crystal; space group; case; theory; remark; result; experimental value
4H-lead iodide; -; two-dimensional (2D) nanosheet, 3L; PBE+D3(BJ); -; "⟨dNN⟩ 3.241 angstrom; thickness between the outermost atoms 17.84 angstrom; mean layer spacing 7.019 angstrom"; -
ordered W0.5Mo0.5N; P3m1, No. 156; -; PBEsol; -; average DOS within approximately ±0.4 eV of the Fermi level 0.390 states/eV per atom; -
Hf1 S2 Te1; -; two-dimensional (2D) nanosheet; PW91; -; average DOS within approximately ±0.4 eV of the Fermi level 0.098 states/eV per atom; -
As4 Sc3 Th1; Pm-3m, No. 221; -; r2SCAN+SOC; -; average DOS within approximately ±0.4 eV of the Fermi level 0.275 states/eV per atom; -
Nb1 Ru2 Ti1; P4/mmm, No. 123; -; PBE; -; average DOS within approximately ±0.4 eV of the Fermi level 0.760 states/eV per atom; -
ordered GaAs0.75P0.25; P-43m, No. 215; -; PBE; -; atomic volume 23 Å³/atom; -
O2 Pb1 Zn1; -; two-dimensional (2D) nanosheet; PBE; -; "unit cell dimension a 3.983 angstrom; ⟨dNN⟩ 2.109 angstrom; thickness between the outermost atoms 1.629 angstrom; mean nearest-neighbour (NN) distance of lead for a coordination number of 4 2.330 angstrom"; -
cesium chloride; Cmmm, No. 65; S at the Cl position (SCl), 6.25% S-doped, under -3% (110) epitaxial strain; PBE; -; "calculated largest energy gap near the Fermi level 3.706 eV; calculated energy gap between occupied and unoccupied states 0.373 eV"; undoped CsCl (Pm-3m): band gap 8.0 eV
layered hexagonal aluminum nitride; -; (10-10) face, slab thickness = 5.7 Å; MACE-MPA-0 (machine-learned potential); -; specific surface energy 1.7 J m⁻²; -
dhcp Pd; P63/mmc; (10-10) surface, 9.5 Å film; RPBE; doubtful; average DOS within approximately ±0.2 eV of the Fermi level 2.127 states/eV per atom; -
As2 Be1 Ge2 P2 Zn1; C2, No. 5; -; PET-MAD-S 1.6 (machine-learned potential); -; atomic volume 20 Å³/atom; -
Mo1 Se1 Te1; P63mc, No. 186; two-dimensional (2D) nanosheet, 2L; PBE0; doubtful; VBM depth below vacuum 4.7 eV; -
orthorhombic tridymite (SiO2); C2221; (110) surface, 4.4 Å film; PBEsol; doubtful: it includes the strain energy of another functional's geometry; specific surface energy 0.6 J m⁻²; SiO2 (amorphous): mean surface energy 0.259 J/m² (296 K, heat of solution)
Mo1 Nb1 O8 V1 W1; Pmmm, No. 47; -; r2SCAN; doubtful; atomic volume 11 Å³/atom; -
Cu2 S2 Sr1; I4/mmm, No. 139; (1 0 0) face, slab thickness = 11.2 Å; PBEsol; -; "⟨dNN⟩ 2.387 angstrom; z_max − z_min of the slab's atomic positions 9.868 angstrom; min. internuclear distance 2.216 angstrom"; -
tantalum diselenide; -; As at the Se position (AsSe) in a sheet, on 1 of 24 sublattice sites; PBE; -; "unit cell dimension a 3.470 angstrom; thickness between the outermost atoms 3.481 angstrom; ⟨d⟩ from the doped site to its 3 NNs 2.592 angstrom; relative change in area per atom -0.017 %"; -
ordered ZrSi0.5Ge0.5; Pmn21, No. 31; (1 0 0) face, slab thickness = 11.5 Å; r2SCAN+D3(BJ); -; calculated E_gap 0.0 eV; -
ordered Sr0.5Ca0.5F2; R-3m, No. 166; -1.5% biaxial strain in the (0001) plane ({111} of the parent cubic lattice); PBEsol; -; "unit cell dimension a 3.901 angstrom; unit-cell parameter c 19.54 angstrom"; -
C1 N1 Zr2; P4/mmm, No. 123; (1 1 0) face, slab thickness = 6.9 Å; PBEsol; -; specific surface energy 1.7 J m⁻²; -
Ge1 Si1 Sn1; P3m1, No. 156; neutral missing Ge atom (VGe) (next to 4 Si), vs. pure elements, 24 atoms/cell; r2SCAN; -; energy of formation 2.1 eV; -
Al3 Co1 Ti2; P4mm, No. 99; -; PBE; -; average DOS within approximately ±0.2 eV of the Fermi level 0.810 states/eV per atom; -
beta-lithium sulfate; -; (0 0 1) face, slab thickness = 8.0 Å; r2SCAN+D4; -; CBM depth below vacuum 0.9 eV; -
GeSi3C3Sn; P3m1; Sb substituting for Ge, 1 in 4; TPSS; doubtful: it includes the strain energy of another functional's geometry; energy of substitution 0.9 eV; -
alpha-gallium oxide; R-3c, No. 167; neutral missing Ga atom (VGa), 40 atoms per supercell; r2SCAN; -; "net μ_spin per cell 3 μ_B; highest spin magnetic moment among all atomic sites 0.487 μ_B"; -
cubic aluminum arsenide; -; (1 1 0) face, slab thickness = 4.1 Å; PBE; -; VBM depth below vacuum 5.6 eV; AlAs (F-43m): ionisation energy 6 eV
CuPt-ordered InSb0.5As0.5; R3m, No. 160; (11-20) face, slab thickness = 4.4 Å; PBEsol; -; CBM depth below vacuum 3.7 eV; -
Nb1 Si2 Ti1; Cmmm, No. 65; -; PBEsol; -; "average DOS within approximately ±0.2 eV of the Fermi level 0.537 states/eV per atom; average vF 4.232 10⁵ m/s"; -
ordered PtS1.5Te0.5; P3m1, No. 156; As at the S position (AsS) (site 2 of 3), on 1 of 12 sublattice sites; vdW-DF-C09; doubtful: it includes the strain energy of another functional's geometry; energy of substitution 0.5 eV; -
rock-salt hafnium nitride; -; -; WC; -; "average DOS within approximately ±0.2 eV of the Fermi level 0.301 states/eV per atom; average vF 11.01 10⁵ m/s"; -
ZrTiNb2N4; C2/m; (010) surface, 7.8 Å film; PBE; -; "⟨dNN⟩ 2.071 angstrom; z_max − z_min of the slab's atomic positions 6.299 angstrom; min. internuclear distance 1.978 angstrom"; -
ordered GaP0.2Sb0.8; R3m, No. 160; Ge at the Ga position (GeGa) (site 3 of 5), Ge doping level: 20%; PBE; doubtful; average DOS within approximately ±0.4 eV of the Fermi level 0.249 states/eV per atom; -
In6 N1 P5; P2, No. 3; neutral missing In atom (VIn) (next to 1 N), 24 atoms per supercell; PBE; -; greatest distance moved by any host atom 0.486 angstrom; -